First-principles data

formula  symmetry  case  theory  remark  result
wurtzite AlN  P63mc  C on N's site next to a vacancy of Al, net spin 0 μB at charge +2 and 1 μB at charge +1  DD-r²SCAN  it has rearranged away from the named sites; the same atoms are lower as another defect; one charge is never the lowest (negative U); an unsure charge correction; such values missed their lab check  relaxation energy (charge +2, from the geometry of charge +1) 1.26 eV; Huang Rhys factor (charge +2, from the geometry of charge +1) 16; effective phonon energy (charge +2, along the +2/+1 configuration coordinate) 74 meV; relaxation energy (charge +1, from the geometry of charge +2) 1.22 eV; Huang Rhys factor (charge +1, from the geometry of charge +2) 16; effective phonon energy (charge +1, along the +2/+1 configuration coordinate) 70 meV
diamond (C)  -  magnesium-vacancy complex (V(C)–Mg(C)), net spin 0 μB at charge 0 and 1 μB at charge -1, in a metastable form at charge -1  HSE  may be a broken-symmetry spin state; such values missed their lab check  relaxation energy (charge 0, from the geometry of charge -1) 0.15 eV; Huang Rhys factor (charge 0, from the geometry of charge -1) 1.9; effective phonon energy (charge 0, along the 0/-1 configuration coordinate) 77 meV; relaxation energy (charge -1, from the geometry of charge 0) 0.13 eV; Huang Rhys factor (charge -1, from the geometry of charge 0) 1.7; effective phonon energy (charge -1, along the 0/-1 configuration coordinate) 78 meV
alpha-quartz SiO2  P3221  B on Si's site next to P on Si's site, net spin 1 μB at charge +1 and 0 μB at charge 0, in a metastable form at charge 0  r²SCAN  from an extrapolated curve; such values missed their lab check  relaxation energy (charge +1, from the geometry of charge 0) 0.73 eV; Huang Rhys factor (charge +1, from the geometry of charge 0) 14
beta-Ga2O3  -  phosphorus on the oxygen site, on the O site with 3 Ga neighbours at a mean 1.91 Å, net spin 0 μB at charge +3 and 1 μB at charge +2, in a metastable form at charge +3  HISS  it has rearranged away from the named sites; one charge is never the lowest (negative U); from an extrapolated curve; such values missed their lab check  relaxation energy (charge +2, from the geometry of charge +3) 2.28 eV
HfSiO4  I41/amd, tetragonal  nickel on the hafnium site, net spin 3 μB at charge -1 and 2 μB at charge -2  r²SCAN  such values missed their lab check  relaxation energy (charge -1, from the geometry of charge -2) 0.80 eV; Huang Rhys factor (charge -1, from the geometry of charge -2) 20; effective phonon energy (charge -1, along the -1/-2 configuration coordinate) 30 meV; relaxation energy (charge -2, from the geometry of charge -1) 0.97 eV; Huang Rhys factor (charge -2, from the geometry of charge -1) 25; effective phonon energy (charge -2, along the -1/-2 configuration coordinate) 31 meV
monoclinic HfO2  P21/c, monoclinic  aluminum-aluminum pair (Al(Hf)–Al(Hf)), net spin 1 μB at charge -1 and 0 μB at charge -2, in a metastable form at charge -2  HSE  one charge is never the lowest (negative U); from an extrapolated curve; such values missed their lab check  relaxation energy (charge -1, from the geometry of charge -2) 1.19 eV
diamond-cubic Ge  Fd-3m, cubic  bismuth-arsenic pair (Bi(Ge)–As(Ge)), net spin 0 μB at charge +2 and 1 μB at charge +1  HSE  one charge is never the lowest (negative U); the pair isn't bound at some charges; such values missed their lab check  relaxation energy (charge +2, from the geometry of charge +1) 0.13 eV; Huang Rhys factor (charge +2, from the geometry of charge +1) 10; effective phonon energy (charge +2, along the +2/+1 configuration coordinate) 13 meV; effective phonon energy (charge +1, along the +2/+1 configuration coordinate) 9 meV; emission width at 0 K (hole capture at charge +1) 0.10 eV
ordered Hf0.5Zr0.5O2  Pc, monoclinic  hydrogen-scandium pair (H(i)–Sc(Hf)), net spin 1 μB at charge -1 and 0 μB at charge -2  HSE  one charge is never the lowest (negative U); such values missed their lab check  relaxation energy (charge -1, from the geometry of charge -2) 2.22 eV
4H-SiC  P63mc  Mg on Si's site next to interstitial H, on the quasi-cubic site of Si, net spin 2 μB at charge +1 and 1 μB at charge 0, in a metastable form at charge +1  DD-r²SCAN  such values missed their lab check  relaxation energy (charge +1, from the geometry of charge 0) 0.28 eV; Huang Rhys factor (charge +1, from the geometry of charge 0) 5.0; effective phonon energy (charge +1, along the +1/0 configuration coordinate) 44 meV; relaxation energy (charge 0, from the geometry of charge +1) 0.32 eV; Huang Rhys factor (charge 0, from the geometry of charge +1) 5.4; effective phonon energy (charge 0, along the +1/0 configuration coordinate) 50 meV
ZnGaInO4  P2/m, monoclinic  zinc-tungsten pair (Zn(Ga)–W(In)), with its cations ordered, on the In site with 6 O neighbours at a mean 2.19 Å, net spin 1 μB at charge +1 and 2 μB at charge 0, in a metastable form at charge +1  r²SCAN  one charge would lose its carrier to a band; such values missed their lab check  relaxation energy (charge +1, from the geometry of charge 0) 0.80 eV; Huang Rhys factor (charge +1, from the geometry of charge 0) 17; effective phonon energy (charge +1, along the +1/0 configuration coordinate) 40 meV; effective phonon energy (charge 0, along the +1/0 configuration coordinate) 38 meV; emission width at 0 K (hole capture at charge 0) 0.47 eV
zinc-blende ZnS  F-43m, cubic  chromium on the zinc site, net spin 3 μB at charge +1 and 4 μB at charge 0  HSE  such values missed their lab check  relaxation energy (charge +1, from the geometry of charge 0) 0.46 eV; Huang Rhys factor (charge +1, from the geometry of charge 0) 19; effective phonon energy (charge +1, along the +1/0 configuration coordinate) 22 meV; relaxation energy (charge 0, from the geometry of charge +1) 0.47 eV; Huang Rhys factor (charge 0, from the geometry of charge +1) 19; effective phonon energy (charge 0, along the +1/0 configuration coordinate) 22 meV
diamond cubic Si  Fd-3m, cubic  bismuth-gold pair (Bi(Si)–Au(Si)), net spin 0 μB at charge 0 and 1 μB at charge -1  HSE  the spin is unsure; such values missed their lab check  relaxation energy (charge 0, from the geometry of charge -1) 0.11 eV; Huang Rhys factor (charge 0, from the geometry of charge -1) 8.3; effective phonon energy (charge 0, along the 0/-1 configuration coordinate) 13 meV; relaxation energy (charge -1, from the geometry of charge 0) 0.11 eV; Huang Rhys factor (charge -1, from the geometry of charge 0) 8.7; effective phonon energy (charge -1, along the 0/-1 configuration coordinate) 13 meV
hexagonal La2O3  P-3m1  Si on La's site, net spin 0 μB at charge +1 and 1 μB at charge 0  r²SCAN  one charge is never the lowest (negative U); depends on the cell's size; from an extrapolated curve; such values missed their lab check  relaxation energy (charge 0, from the geometry of charge +1) 0.81 eV; Huang Rhys factor (charge 0, from the geometry of charge +1) 26
tetragonal TiSrO3  I4/mcm, tetragonal  nickel on the titanium site, net spin 0 μB at charge 0 and 1 μB at charge -1  DD-r²SCAN  one charge is never the lowest (negative U); depends on the cell's size; may include a distortion of the host itself; such values missed their lab check  relaxation energy (charge 0, from the geometry of charge -1) 1.14 eV; Huang Rhys factor (charge 0, from the geometry of charge -1) 32; effective phonon energy (charge 0, along the 0/-1 configuration coordinate) 30 meV; relaxation energy (charge -1, from the geometry of charge 0) 1.28 eV; Huang Rhys factor (charge -1, from the geometry of charge 0) 32; effective phonon energy (charge -1, along the 0/-1 configuration coordinate) 34 meV
α-Al2O3  -  fluorine on the oxygen site, net spin 0 μB at charge +1 and 1 μB at charge 0  r²SCAN  one charge is never the lowest (negative U); one charge would lose its carrier to a band; such values missed their lab check  relaxation energy (charge +1, from the geometry of charge 0) 2.56 eV; Huang Rhys factor (charge +1, from the geometry of charge 0) 43; effective phonon energy (charge +1, along the +1/0 configuration coordinate) 55 meV; effective phonon energy (charge 0, along the +1/0 configuration coordinate) 46 meV; emission width at 0 K (hole capture at charge 0) 0.93 eV
sphalerite ZnTe  -  chlorine on the tellurium site, net spin 1 μB at charge 0 and 0 μB at charge -1  HSE  one charge is never the lowest (negative U); such values missed their lab check  relaxation energy (charge 0, from the geometry of charge -1) 0.59 eV